Simulation summary

DFT (r2SCAN) gives SrLaVTcO6 in Pc a magnetization M of 0.10 μB per atom.